3C-SiC (space group F-43m), vacancy of Si, net spin 1 μB at charge +1 and 0 μB at charge 0 / HISS (remark: the same atoms are lower as another defect; may be a broken-symmetry spin state; the spin is unsure) / ΔQ (+1/0): 0.81 amu^½ Å / largest atomic displacement between the +1 and 0 charge states: 0.14 angstrom